Computed values

1. monoclinic K2RuCl2F4 [C2/m]: r2SCAN average Bader volume of K 20.8 Å3, average Bader volume of Ru 11.2 Å3, average Bader volume of Cl 35.1 Å3, average Bader volume of F 16.4 Å3
2. tetragonal Hf3Mn2Zn intermetallic [P4/mmm]: r2SCAN manganese site moment 3.04 Bohr magnetons, zinc site moment -0.03 Bohr magnetons
3. AcZn2AlSi [Imm2]: r2SCAN Im ε_inter at ħω = 0.5 eV 90, Im ε_inter at ħω = 0.75 eV 35, Im ε_inter at ħω = 1 eV 38, Im ε_inter at ħω = 1.25 eV 33, Im ε_inter at ħω = 1.5 eV 27, Im ε_inter at ħω = 2 eV 23
4. orthorhombic potassium plutonium chloride K2Pu2Cl7 [Cmmm]: r²SCAN+U occupied Cl 3p band center relative to the Fermi level -5.09 eV